compound, space group, case, theory, remark, result
zirconium monochloride, "R-3m, No. 166", relaxed using the r2SCAN functional, r²SCAN, "without dispersion, so weakly bound layers or chains may lie too far apart; the lattice has imaginary phonons at 295 K in one or more functionals", "ρ₀λ product along a (constant mean free path approximation) 71.4 ×10⁻¹⁶ Ω m²; (ρ₀λ)_c, constant mean free path 3730 ×10⁻¹⁶ Ω m²; resistivity-mean free path product ρλ in the constant-λ approximation (from the orientationally averaged conductivity) 106 ×10⁻¹⁶ Ω m²"
gas-phase reaction WOCl4 → WOCl3 + Cl, -, -, a collision-limit estimate on CCSD(T)//PBE0-D3(BJ), not checked against measurements, log10 of an upper bound on the high-pressure rate constant in s⁻¹ at 200 °C -12.2; log10 of an upper bound on the high-pressure rate constant in s⁻¹ at 300 °C -7.0; log10 of an upper bound on the high-pressure rate constant in s⁻¹ at 400 °C -3.3
monoclinic HfO2, P21/c, "Ti on Hf's site next to a vacancy of O, charge +1, spin 1/2, on the O site with 3 Hf at a mean 2.08 Å, about C1 symmetry, nucleus: Hf with 7 O at 2.04 to 2.24 Å, 3.43 Å from the atom with the most spin", HSE, hardly checked against measurements for such a metal; the isotropic part lacks core polarization, isotropic hyperfine coupling constant of ¹⁷⁷Hf 5.81 MHz; ¹⁷⁷Hf anisotropic hyperfine parameter b (A∥ = a + 2b) 0.24 MHz
clean Si(111)-2×2 with adatoms, -, "band of the antisymmetric Si-H stretch of SiH3 bonded to Si (4 modes per cell) at the reacting site after the step Si2H6(g) → SiH3* + SiH3* (at an adatom and the nearest rest atom (bare Si and bare Si)), cell area 1.5 nm²", r2SCAN+rVV10, the product may have lower forms, intensity-weighted ⟨ν̃_harm⟩ 2207 cm-1; ν_anh (Morse estimate) 2129 cm-1; harmonic vibrational frequency upon H-to-D isotopic substitution 1594 cm-1
SiBr2Cl2 adsorbed on Si-terminated HfSi(210) (axes b < c < a), -, -, r2SCAN+rVV10//rev-vdW-DF2, the same calculation in rev-vdW-DF2 missed its lab check on binding energies, harmonic free energy of adsorption at 10 Pa and 200 °C 0.45 eV; harmonic free energy of adsorption at 10 Pa and 300 °C 0.71 eV; harmonic free energy of adsorption at 10 Pa and 400 °C 0.96 eV
antiparallel bilayer of WS2 on MoS2 in AbA AcA stacking, -, "stacking listed bottom to top, anions in uppercase, layers strained to a common in-plane lattice constant", HSE06-D3(BJ) on r2SCAN+rVV10 geometries, "not checked against measurements; sensitive to the layer spacing, which this method didn't relax", E − E(AbA BaB) 114.91 meV per unit cell
gaseous InOCl⁻, -, "doublet, anion of: chlorooxoindium", ωB97X-D3(BJ), -, zero-point vibrational energy (ZPVE) 0.052 eV
one B atom filling a single Si vacancy 0.7 Å beneath the Si/Ti-terminated (210) facet of TiSi, -, axes b < c < a, r2SCAN+rVV10 on rescaled rev-vdW-DF2 geometries, the same calculation in rev-vdW-DF2 missed its lab check on pure metals, "ΔE_sub (B from BH3(g) − 3/2 H2(g), Si to Si(s)) 0.06 eV; segregation energy E_seg with respect to the same type of site at a depth of 5.0 Å (negative if this site is favoured) 0.57 eV"
the reaction AlH(CH3)2* → AlH(CH3)* + CH3* on Al-terminated RuAl(100), -, -, RPBE//rev-vdW-DF2, this method puts whole depositions too far uphill, ΔE of reaction with adsorbates at infinite separation 0.34 eV
ZB gallium arsenide, -, "Ga_As, charge +1, spin 3/2, about Td symmetry, nucleus: Ga with 3 As at 2.44 Å and 1 Ga at 2.56 Å, 2.56 Å from the atom with the most spin, mean of 4 alike", r2SCAN on HSE06 geometries, the ground state is unsure; the isotropic part lacks core polarization; in a test radical the isotropic part was over 25% off the all-electron value, "A_iso(⁶⁹Ga) 53.1 MHz; b(⁶⁹Ga) (axial hf term, A∥ = a + 2b) 20.4 MHz"
non-crystalline SiO2 carrying 4.1 OH per nm² of surface, -, "surface O atom (bonded to Si, and to Hf of the adsorbate; 0.1 Å below the adsorbate-free surface's top heavy atom) beside the adsorbed product of the step O-H* + O-Hf(OMe)3* → (O)2Hf(OMe)2* + MeOH (earlier: Hf(OMe)4 monomer binds at O-H and loses OMe as MeOH), coverage 0.69 × 10¹⁴ cm⁻²", HSE06 ΔSCF on r2SCAN+rVV10 geometries, "its lab check passed, but had no case like this; one small patch, and a learned potential made the glass; the surface is metastable, as it has a lower form; the product may have lower forms", O 1s core-electron binding energy (CEBE) from the adsorbate-free substrate's vacuum level on a scale anchored to one measured line 537.10 eV; oxygen 1s core-electron binding energy shift (ΔCEBE) from the same level in the substrate -1.07 eV
"dissociative electron ionisation of an isolated TiH2F2 molecule giving neutral TiH2F, F⁺ and 2 outgoing electrons", -, -, r2SCAN-D4//ωB97X-D3(BJ), not checked against measurements, 0 K thermochemical threshold energy 23.88 eV
alpha-aluminum fluoride, -, Cu_i, DD-RSH-CAM, a lower state may be missing; this method missed its lab check on levels, "0–0 transition energy for electron capture starting from charge state +2 8.43 eV; relaxation energy E_rel (electron capture, initial charge +2) 2.05 eV; mean phonon energy of the q → q − 1 electron-capture transition with q = +2 64 meV; lower bound on the HR factor for electron capture at charge +2 32.3; classical barrier height E_b for radiationless electron capture at defect charge +2 4.95 eV; emission maximum assuming radiative electron capture by a center of charge +2 6.38 eV"
aqueous complex formation ([Zr(OH)2(H2O)6]^2+ + C3H4O4 = [Zr(C3H3O4)(OH)(H2O)5]^2+ + 2 H2O), -, "ligand, in any protonation state: malonate", LC-ωPBE-D3(BJ)/SMD//B3LYP-D4 with no outer waters, "not checked against measurements, and ωB97M-V/SMD's mean absolute error on binding constants is 8.1 log units", logarithmic equilibrium constant log K at 25 °C 5.4
low-density amorphous InGaZnO4 (5.24 g/cm³), -, "O atom (neighbours Ga at 1.90 Å (which has 4 O), Ga at 1.96 Å (3 O), Ga at 1.99 Å (4 O); 2.03 Å from the defect) at an O vacancy (charge 0; the missing O was bonded to 2 Ga and 1 Zn; nearest metals Ga at 1.7 Å, Ga at 1.8 Å, Zn at 1.9 Å, Zn at 2.9 Å and Zn at 3.6 Å), broadening = 1 eV, energy calibrated to expt. ZnO peak", LAK with a full core hole on r2SCAN geometries, not checked against measurements; a learned potential made the glass, "maximum cross-section σ_max of the 1st of 3 O K-edge absorption peaks 1.06 Mb; X-ray absorption cross-section σ at the 2nd of 3 O K-edge peaks 0.86 Mb; σ_peak (O K-edge XAS, peak 3 of 3) 0.43 Mb"
one Rh atom on free-standing monolayer GaS with one S vacancy in the upper face, -, -, r2SCAN+rVV10, "not checked against measurements; a trap on the path costs more to leave; from below, a trap on the path costs more to leave; leaving the opening costs more", "energy barrier for penetration through the sheet from above, measured from the landing site 2.49 eV; permeation barrier through the sheet from the lower side, relative to the adsorption site where the atom lands 0.16 eV"
In-Ga-O in the amorphous phase (In:Ga at. ratio 3:1), -, "In atom (bonded to 5 O; 3.08 Å from the defect) at interstitial H (charge -1; as H on metal; nearest metals In at 1.8 Å, In at 2.2 Å, In at 2.5 Å, In at 3.0 Å and In at 3.1 Å)", r²SCAN, "not checked against measurements; a learned potential made the glass; usually not the lowest form at this charge; without the cell's charged background, about 0.2 eV higher per unit of positive charge; with the core hole its sign may differ", initial-state contribution to the In 1s binding energy shift from the average over In atoms in the defect-free film 0.09 eV; initial-state In 1s core-level binding energy shift relative to the same atom in the defect-free structure 0.06 eV
surface reaction CH2CHCHC_ads → CHCHCHC_ads + H_ads on single-crystal Ni(111), -, -, optB88-vdW//rev-vdW-DF2, the same calculation in rev-vdW-DF2 missed its lab check, activation energy from the adsorbed reactant 0.74 eV
the aqueous reaction CH3C(O)OOH + H15FOSi10 (SMILES O[Si]1(F)[SiH]2[SiH2][SiH]3[SiH2][SiH]([SiH2]2)[SiH2][SiH]1[SiH2]3) → CH3COOH + H15FO2Si10 (SMILES O[Si]1(F)O[SiH]2[SiH2][SiH]3[SiH2][SiH]([SiH2]2)[SiH2][SiH]1[SiH2]3), -, "undissociated molecules at 1 mol/L in pure water, no explicit solvent", ωB97M-V/SMD//B3LYP-D4, checked against only a few measurements, reaction free energy at 25 °C -520.3 kJ/mol; reaction electronic energy -526.9 kJ/mol
interstitial C at the asymmetric 53° grain boundary (12 -10 -2 3)/(-4 -6 10 13) in hcp Ru, -, "site ranked 2 of 123 from the most stable by a learned potential, 0.77 solute atoms per nm²", RPBE, not checked against measurements, "binding energy relative to the solute's most stable bulk Ru site, negative when bound -1.26 eV"
a regular O atom near the interface of amorphous HfO2 on amorphous InGaZn4O7, -, "3.1 Å into the amorphous HfO2 from interface 2, total charge +1, reaction: O-H → H on another O, sought towards the channel's middle", r2SCAN + transition-state theory with a kT/h prefactor, one path at one site in one model; not checked against measurements, log10 of the forward rate constant (s⁻¹) from the ZPE-corrected barrier at 125 °C 10.9; log10 of the forward rate constant (s⁻¹) from the ZPE-corrected barrier at 400 °C 11.9
tetragonal (P42/nmc) Hf0.5Zr0.5O2 with Dy on 18.8% of the cation sites and compensating vacancies on 4.69% of the O sites, -, "stress-free, one quasi-random Hf13Zr13Dy6O61 cell", r2SCAN+rVV10, "the tetragonal cell is distorted, and is tetragonal only on average; nearer to cubic than to tetragonal", Dy effective coordination number 7.3; mean bond length of dysprosium atoms 2.333 angstrom; Hf effective coordination number 6.8; mean bond length of hafnium atoms 2.136 angstrom; Zr effective coordination number 6.8; mean bond length of zirconium atoms 2.156 angstrom
N on O's site in amorphous In-Ga-Zn oxide (In:Ga:Zn = 3:2:1), -, "charge -1, as a nitride ion, with N bonded to Ga at 1.89 Å, In at 2.08 Å, In at 2.13 Å, In at 2.13 Å", r²SCAN, a learned potential made the glass, "highest defect-mode frequency in the harmonic, fixed-host approximation 735 cm-1; QTAIM charge of that N atom -1.55 e"
gaseous MnMe2, -, name: dimethylmanganese, CCSD(T)//ωB97X-D3(BJ), not checked against measurements; spin-contaminated, EA (vertical) 0.42 eV; electron affinity (adiabatic) 0.48 eV; VDE of the anion 0.43 eV
gas-phase dissociative ionization e⁻ + Ru(allyl)Cl(CO)2 → Ru(allyl)(CO)2 + Cl⁺ + 2 e⁻, -, -, B2GP-PLYP-D3(BJ)//ωB97X-D3(BJ), not checked against measurements, 0 K thermochemical threshold energy 16.05 eV
"cubic SiC (3C, F-43m) doped with 4.5×10²⁰ cm⁻³ Ga (0.926% of the C sites)", -, "periodic dopants in the neutral charge state, lattice vectors of the r2SCAN-relaxed undoped host, spin-orbit effects omitted", TASK on r2SCAN geometries, not checked against measurements; one dopant per cell can't show mixed charge states, host-band free-carrier density normalised to the dopant density 0.00
"amorphous mixed oxide of indium, gallium and zinc in the atomic proportions 1:1:2", -, "O atom (bonded to 1 In, 1 Ga and 2 Zn; 3.04 Å from the defect) at an O vacancy (charge +2; the missing O was bonded to 1 In and 2 Ga; nearest metals In at 2.2 Å, Ga at 3.0 Å, Ga at 3.0 Å, Zn at 3.1 Å and Ga at 3.4 Å)", r²SCAN, "not checked against measurements; a learned potential made the glass; without the cell's charged background, about 0.2 eV higher per unit of positive charge; with the core hole its sign may differ", initial-state contribution to the O 1s binding energy shift from the average over O atoms in the defect-free film 0.17 eV; initial-state O 1s core-level binding energy shift relative to the same atom in the defect-free structure -0.07 eV
fully strained (unrelaxed in-plane) epitaxial W layer on Rh(111), -, -, GGA-PBEsol, the same calculation in r2SCAN+rVV10 missed its lab check on wetting, "per-atom energy of deposited monolayer 1 relative to the unstrained bulk metal (negative if the film wets the substrate) 0.34 eV; per-atom energy of added monolayer 2 with the unstrained bulk metal as zero 0.41 eV; per-atom energy of added monolayer 3 with the unstrained bulk metal as zero 0.54 eV; Δγ for the first monolayer, bulk-metal reference 0.88 J m-2; E_b per atom at 1 ML vs. free atoms (positive = bound) 8.80 eV; subsurface burial energy of the first monolayer, per atom (negative if burial is favored) -0.91 eV"
elementary step SiHCl3* → SiHCl2* + Cl* on Si-terminated MoSi2(10-11) (hexagonal phase), -, -, rev-vdW-DF2, not checked against measurements, ΔE of reaction with adsorbates at infinite separation -0.79 eV
the gas-phase dissociative ionization e⁻ + IrCl2Br → IrClBr + Cl⁺ + 2 e⁻, -, -, CCSD(T)//ωB97X-D3(BJ), not checked against measurements, 0 K thermochemical threshold energy 15.38 eV
solid Ti(C14H25N2)2(NMe2)2 (C14H25N2 has SMILES CC(=NC1CCCCC1)[N-]C1CCCCC1), -, "crystal of discrete molecules, P21, 2 f.u. per primitive cell", rev-vdW-DF2, -, ρ_calc 1.149 g/cc; lattice constant along the unique axis 9.181 angstrom
amorphous TiO2 with 4.1 OH per nm², -, "tetrakis(dimethylamido)hafnium adsorbed on a full inhibitor layer of 3-hexyne (bound by hexyne + H* → C6H11*; 2.7 per nm²), less one molecule per cell,, 1.46 nm² cell", HSE06-D3(BJ)//r2SCAN+rVV10, not checked against measurements; it binds more strongly between the inhibitors; one patch of a glass that a learned potential made, E_ads of the molecule (negative = bound) -0.93 eV